Calculated properties

Formula & Space group & Case & Functional & Remark & Result \\
\hline
tetragonal ZrO$_{2}$ in P42/nmc with Sr at 3.12% of the cation sites, compensating O vacancies at 1.56% and non-compensating O vacancies at 3.12% of the O sites & - & σ = 0, single SQS configuration, Zr$_{31}$SrO$_{61}$ & PBEsol & not checked against measurements; the tetragonal cell is distorted, and is tetragonal only on average; the atoms moved further after the cell was relaxed, which leaves some stress & mean optical dielectric constant 6.04 \\
gaseous MoCl2Br2 & - & name: dibromodichloromolybdenum & G0W0@ωB97X-D3(BJ)//ωB97X-D3(BJ) & not checked against measurements & negative of the energy of occupied level 13 relative to vacuum, counted from the highest, degenerate levels grouped 13.3 eV; negative of the energy of occupied level 14 relative to vacuum, counted from the highest, degenerate levels grouped 13.6 eV; negative of the energy of occupied level 15 relative to vacuum, counted from the highest, degenerate levels grouped 13.8 eV; negative of the energy of occupied level 16 relative to vacuum, counted from the highest, degenerate levels grouped 24.4 eV; negative of the energy of occupied level 17 relative to vacuum, counted from the highest, degenerate levels grouped 25.2 eV \\
adsorbate-free TiN(100) & - & one impact of a neutral 5 eV H atom, normal incidence, impact line 1.08 Å from a top N atom and 1.12 Å from a Ti atom 0.2 Å below the top, slab at 0 K & r2SCAN molecular dynamics & not checked against measurements; the total energy wasn't well conserved; the error in the total energy is over a tenth of the energy lost; one trajectory, not a mean; leaves out the loss to the electrons, which may be larger & kinetic energy E$_{k}$ of H after scattering from the surface 3.47 eV; E$_{f}$/E$_{i}$ of the scattered H 69.4 % \\
aqueous cleavage of the Si-H bond of SiH$_{3}$-H by HF$_{2}$⁻ with NH$_{4}$⁺ & - & with 3 extra water molecules treated explicitly, 1 mol L⁻¹ preassembled etchant, via an associative pathway & LC-ωPBE-D3(BJ)/SMD//B3LYP-D4 & this method missed its lab check & Gibbs free energy of the reactant complex relative to the separated reactants at 25 °C 23.8 kJ mol⁻¹; free energy of activation from the separated reactants to the first transition state at 25 °C (Si–F bond formation with 2 hydrogen transfers) 70.0 kJ mol⁻¹; G(adduct intermediate) − G(separated reactants) at 25 °C 65.1 kJ mol⁻¹; ΔG‡ of TS2 (Si–H scission with H transfer, 25 °C) measured from the separated reactants 73.8 kJ mol⁻¹; free energy of the product complex with respect to the isolated reactants at 25 °C -52.4 kJ mol⁻¹ \\
substitutional Ni on the Al site at the Σ3 (111)[1-10] symmetric tilt grain boundary of CsCl-type IrAl & - & 1 solute atom per 0.62 nm² & PBEsol & not checked against measurements; the fracture surfaces are metastable & change in ideal work of separation per segregant atom, Rice-Wang thermodynamic model, segregant at its most favourable site on either fracture surface (negative if embrittling) -0.12 eV \\
single Ga_Co defect in the first atomic layer of CoSi$_{2}$(110) (Co/Si termination) & - & - & BEEF-vdW on rescaled rev-vdW-DF2 geometries & the same calculation in rev-vdW-DF2 missed its lab check on pure metals & energy to replace one cobalt atom with gallium, referred to gaseous GaH$_{3}$ less 3/2 H$_{2}$ and to ferromagnetic solid cobalt -0.82 eV; segregation energy E$_{seg}$ with respect to the same type of site at a depth of 3.8 Å (negative if this site is favoured) -1.82 eV \\
V_As defect in the interface region of Al$_{2}$O$_{3}$ on In$_{0.5}$Ga$_{0.5}$As(110) & - & site 5.0 Å inside In$_{0.5}$Ga$_{0.5}$As from interface 1, where the upper (110) face of In$_{0.5}$Ga$_{0.5}$As meets Al$_{2}$O$_{3}$, with 2 Ga and 2 In nearest neighbours & r2SCAN & one site in one model; includes a wider rearrangement of the stack; not converged with the cell's size; the same calculation in HSE06 missed its lab check & Hubbard U of the defect level, U_eff, with q = -1 as the middle charge state 0.73 eV; Hubbard U of the defect level, U_eff, with q = -2 as the middle charge state -0.13 eV \\
wurtzite AlN & P63mc & Ir on Al's site, net spin 1 μB at charge -3 and 0 μB at charge -4 & HSE06 & an unsure charge correction & offset ΔQ of the potential energy curve minima for charge states -3 and -4 4.69 amu^½ Å; largest atom displacement on changing charge state, -3/-4 0.29 Å \\
the reaction Al(CH3)3* → Al(CH3)2* + CH3* on Al/Rh-terminated RhAl(110) precovered with 3.0 CH2CHCH2 per nm² & - & 1.01 nm² cell & harmonic transition-state theory on RPBE//rev-vdW-DF2 & the barrier may be too high, as the path starts above the reactants' lowest state; the saddle has no imaginary mode on a rigid slab; the layer rearranges into a higher form than its reference, and a lower one may exist; the reactant is unbound in this method, so this means little & log10 k$_{fwd}$ (s⁻¹) at 200 °C 5.0; log10 k$_{fwd}$ (s⁻¹) at 300 °C 6.5; log10 k$_{fwd}$ (s⁻¹) at 400 °C 7.5 \\
F_O-doped TiO$_{2}$ anatase (I41/amd) at 1.56% O-site occupancy (9.1×10^20 cm^-3) & - & periodically repeated neutral dopants, lattice constants fixed at the undoped r2SCAN values, no SOC & TASK on r2SCAN geometries & not checked against measurements & ratio of free-electron concentration to dopant concentration 1 \\
beta-gallium oxide & C2/m & defect pair of Ti on the Ga site and Si on the Ga site, charge +1, spin 1/2, on the Ga site with 4 O at a mean 1.84 Å and the Ga site with 6 O at a mean 2.00 Å, about Cs symmetry, nucleus: Si with 4 O at 1.64 to 1.65 Å, part of the defect, 3.31 Å from the atom with the most spin & PBEsol on HSE06 geometries & the isotropic part lacks core polarization & ²⁹Si Fermi contact term -5.17 MHz; ²⁹Si dipolar hyperfine coupling T (A∥ = a$_{iso}$ + 2T) -0.30 MHz \\
wurtzite gallium nitride & - & Ir on the Ga site, charge -1, spin 3/2, about C3v symmetry, nucleus: Ir with 4 N at 2.11 to 2.14 Å, part of the defect and with the most spin & r2SCAN on HSE06 geometries & transition-metal guests' couplings missed their lab check; the orbital term is left out, and may be large; the isotropic part lacks core polarization; in a test radical the isotropic part was over 25% off the all-electron value & anisotropic ¹⁹³Ir hyperfine constant b (A∥ = a + 2b) 1.07 MHz \\